[SCAN+rVV10] In5AlP3Sb3 [Cm]: calculated occupied-unoccupied gap = 0.096 eV
[GGA-PBEsol] double perovskite Ca₂FeOsO₆ [P2₁/c], neutral osmium antisite on the iron site (OsFe), 40 atoms/cell (remark: doubtful: the moment doesn't fit the electron count, so bands are partly filled on this k-mesh): calculated occupied-unoccupied gap = 0.000 eV
[HSE] RbAg₃CdC₆N₆ [P312], neutral lithium interstitial (Liᵢ), 34 atoms/cell: calculated occupied-unoccupied gap = 0.000 eV
[r²SCAN] VSe₂, iodine atom occupying a selenium lattice site (I_Se) in a sheet, 12.5% I-doped: calculated occupied-unoccupied gap = 0.231 eV
[r²SCAN] stannite BeCu₂SnS₄, arsenic atom occupying a sulfur lattice site (AsS), substituted fraction x = 1/16: calculated occupied-unoccupied gap = 0.000 eV
[BLYP] zinc-blende InAs [F4̄3m], tungsten atom occupying an indium lattice site (WIn), substituted fraction x = 1/16: calculated occupied-unoccupied gap = 0.000 eV
[HSE] chalcopyrite ZnSnSb₂, silicon atom occupying a zinc lattice site (SiZn), substituted fraction x = 1/8 (remark: doubtful: the moment doesn't fit the electron count, so bands are partly filled on this k-mesh): calculated occupied-unoccupied gap = 0.000 eV, net spin magnetisation per cell = 0.500 Bohr magnetons, largest local magnetic moment (spin contribution) = 0.040 Bohr magnetons
[LDA] ordered GeS₀.₅Se₀.₅ [Cm], neutral selenium vacancy (VSe) (site 2 of 4), 48 atoms/cell: calculated occupied-unoccupied gap = 0.000 eV
[RS-DDH] sillimanite (Al₂SiO₅), arsenic atom occupying an oxygen lattice site (AsO) (next to 1 Si), substituted fraction x = 1/20: calculated occupied-unoccupied gap = 3.168 eV, net spin magnetisation per cell = 1 Bohr magnetons, largest local magnetic moment (spin contribution) = 0.353 Bohr magnetons
[r²SCAN] BC8 Si, lead at a substitutional site (PbSi), substituted fraction x = 1/64: calculated occupied-unoccupied gap = 0.000 eV
[HSE] ordered In₀.₂₅Ga₀.₅Al₀.₂₅Sb [P4̄2m], nickel atom occupying a gallium lattice site (NiGa), substituted fraction x = 1/8: calculated occupied-unoccupied gap = 0.000 eV
[HSE] M-YTaO₄ [C2/c], gold atom occupying a tantalum lattice site (AuTa), substituted fraction x = 1/4: calculated occupied-unoccupied gap = 2.964 eV
[LDA] orthorhombic SrGe₂, neutral germanium vacancy (VGe) (site 2 of 3), 24 atoms/cell: calculated occupied-unoccupied gap = 0.000 eV
[HSE] Cd5ZnS3Te3 [Cm], neutral Cd interstitial, 36-atom cell: calculated occupied-unoccupied gap = 0.000 eV
[SCAN+rVV10] Ta₂Nb₅MoAsP₇ [Cm], middle pair: calculated occupied-unoccupied gap = 0.000 eV
[GFN1-xTB (tight binding)] C [R3̄m], sulfur at a substitutional site (SC) (site 1 of 2), 3.57% S-doped: calculated occupied-unoccupied gap = 0.000 eV
[r2SCAN+rVV10] ordered Sn₀.₁₂₅Ge₀.₇₅Si₀.₁₂₅ [Cm], neutral silicon vacancy (VSi), 32 atoms/cell: calculated occupied-unoccupied gap = 0.000 eV
[r2SCAN+rVV10] La₆Ni₂In₂SbS₁₃ [P3] (remark: not the ground state; doubtful: the cell's symmetry or starting geometry may have kept it from a lower structure): calculated occupied-unoccupied gap = 0.000 eV
[r²SCAN] ordered CuIn₀.₅Al₀.₅O₂ [Pmma], lead atom occupying a copper lattice site (PbCu) (site 1 of 2), substituted fraction x = 1/8: calculated occupied-unoccupied gap = 0.000 eV
[GW (G0W0 from r2SCAN)] MgCd2SnO4 [Amm2]: calculated occupied-unoccupied gap = 1.345 eV
[r2SCAN-L] In₅GaNAs₅ [P1], neutral gallium antisite on the indium site (GaIn) (site 5 of 5), 24 atoms/cell: calculated occupied-unoccupied gap = 0.000 eV
[r²SCAN] LaBr₂, isolated sheet: calculated occupied-unoccupied gap = 0.000 eV
[LDA] SnSb₂Te₄ [R3̄m], bismuth atom occupying a tin lattice site (BiSn), substituted fraction x = 1/4: calculated occupied-unoccupied gap = 0.000 eV
[HISS] TaP [I4₁md]: calculated occupied-unoccupied gap = 0.000 eV
[r2SCAN+D3(BJ)-ATM] ordered Sn₀.₄₃₇₅Ge₀.₅₆₂₅ [P3m1]: calculated occupied-unoccupied gap = 0.000 eV
[HSE] Ga₂AlAsSe₃ [Cm], mercury atom occupying an aluminum lattice site (HgAl), substituted fraction x = 1/6: calculated occupied-unoccupied gap = 0.000 eV
[SCAN+rVV10] ordered InP₀.₅As₀.₂₅Sb₀.₂₅ [P3m1]: calculated occupied-unoccupied gap = 0.000 eV
[LDA] Ga₃Al₃As₅Sb [Pm], neutral aluminum vacancy (VAl) (site 2 of 3), 24 atoms/cell: calculated occupied-unoccupied gap = 0.000 eV
[r²SCAN] AuCr₄GaS₈ [F4̄3m] (remark: not the ground state): calculated occupied-unoccupied gap = 0.182 eV
[BLYP] Mg2SiGeO6 [P1], neutral Mg vacancy (6-fold site), 30-atom cell: calculated occupied-unoccupied gap = 0.748 eV
[DSH] Mg3WO6 [P21/c], Ta substituting for W, 1 in 4 (remark: doubtful: the k-mesh, or the interpolation on it, may be too coarse): calculated occupied-unoccupied gap = 0.574 eV
[rSCAN] Ta₂RuNiSi₂ [R3m], neutral silicon interstitial (Siᵢ), 24 atoms/cell (remark: doubtful: a label or description may not fit the structure that was computed): calculated occupied-unoccupied gap = 0.000 eV